Crystal & Symmetry & System & Method & Remark & Result & lab value \\
\hline
TaRhNiZn & I-4m2 & (100) surface, 3.9 Å film & r2SCAN+rVV10 & - & WF 4.65 eV & - \\
AgCu2MnSe4 & I-42m & S substituting for Se, 25% S & DFT-PBEsol & - & DOS near E_F (about ±0.4 eV) 0.485 states/eV per atom; DOS spin polarization near E_F 50.92 %; total spin moment m_s of the cell 2.033 Bohr magnetons; largest local spin magnetic moment μ_spin 2.430 Bohr magnetons & - \\
monoclinic La6PtSe5 & C2/m & neutral vacancy on the Se sublattice (site 3 of 3), 36 atoms per supercell, pure elements as reference & GAM & doubtful: it includes the strain energy of another functional's geometry & ΔE_f 3.80 eV & - \\
GdAlO3 perovskite & Pnma & (100) surface, 10.6 Å film & HSE12s & - & ionization potential (IP) 7.45 eV & - \\
orthorhombic SrBiAs & Cmcm & (001) slab, 6.5 Å thick layer & DFT-PBEsol & - & specific surface energy 0.64 J m⁻² & - \\
AlB2-type ScB2 & P6/mmm & Se substituting for B, 1 in 16 & DFT-PBEsol & - & ΔE_sub 1.60 eV & - \\
TaV4Ga3 & Immm & (010) surface, 10.3 Å film & HISS & - & WF 4.83 eV & - \\
orthorhombic Pb4SnS3Se2 & Imm2 & (010) slab, 11.9 Å thick layer & DFT-r2SCAN & - & electron affinity 3.08 eV & - \\
Rb2PdF3Br & Amm2 & - & DFT-r2SCAN & - & cell volume per atom 22.6 Å3/atom & - \\
hexagonal Ru2B3 & P63/mmc & - & WC+SOC & - & DOS near E_F (about ±0.4 eV) 0.211 states/eV per atom & - \\
orthorhombic FePtMn2Ni4 & Amm2 & - & DFT-r2SCAN & - & DOS near E_F (about ±0.4 eV) 0.582 states/eV per atom; DOS spin polarization near E_F -41.40 %; largest local spin magnetic moment μ_spin 3.670 Bohr magnetons & - \\
tetragonal InAl2P2Sb & I-4m2 & (100) slab, 4.1 Å thick layer & GW (G0W0 from r2SCAN) & - & calculated bandgap 3.09 eV & - \\
monoclinic Ag2TeO3 & P21/c & (001) slab, 3.6 Å thick layer & DFT-PBEsol & - & electron affinity 2.77 eV & - \\
monoclinic Fe10Co12AlIn & C2/m & - & DFT-r2SCAN & - & net spin moment 2.07 μB/atom & - \\
monoclinic MgCd5Te6 & Cm & (010) slab, 13.7 Å thick layer & vdW-DF2 & doubtful: it includes the strain energy of another functional's geometry & specific surface energy 0.27 J m⁻² & - \\
tetragonal Rb2NbSeCl5 & I4mm & neutral vacancy on the Nb sublattice, 36 atoms per supercell, pure elements as reference & SevenNet-l3i5 (machine-learned potential) & - & ΔE_f 4.41 eV & - \\
cubic MnCo2Sn & Fm-3m & - & TASK & - & DOS near E_F (about ±0.4 eV) 0.587 states/eV per atom; DOS spin polarization near E_F -23.87 %; largest local spin magnetic moment μ_spin 3.670 Bohr magnetons & ordered moment 3.6 μB (L2_1, for Mn) \\
monoclinic K2SnSeTe & P21/m & - & PET-OMat-S (machine-learned potential) & - & shear modulus (VRH average) 4.76 GPa; Young's modulus (Voigt–Reuss–Hill average) 12.66 GPa; ν_VRH 0.330 & - \\
orthorhombic ordered AgCl0.5Br0.5 & Fmm2 & (100) slab, 5.6 Å thick layer & DFT-PBEsol & - & electron affinity 4.15 eV & - \\
In2B2PAs3 & Cm & neutral B vacancy (site 1 of 2), 32-atom cell, from the pure elements & DFT-r2SCAN & - & ΔE_f -1.13 eV & - \\
Cd5ZnO6 & C2/m & (010) surface, 14.7 Å film & HISS & - & ionization potential (IP) 5.51 eV & - \\
tetragonal Hf2TiSiO8 & I-4m2 & Sc substitutional on Ti, 1 in every 4 substituted & MS1 & doubtful: it includes the strain energy of another functional's geometry & ΔE_sub 2.90 eV & - \\
KHgTlTe & F-43m & (110) surface, 5.7 Å film & DFT-HSE06 & doubtful: the cells may differ in a second way, such as a distortion that only some of them made, so their differences needn't come from the stated change & specific surface energy 0.10 J m⁻² & - \\
hexagonal Hf2NiAl3 & P63/mmc & Zr substitutional on Hf, 1 in every 12 substituted & r2SCAN+rVV10 & - & DOS near E_F (about ±0.4 eV) 0.773 states/eV per atom & - \\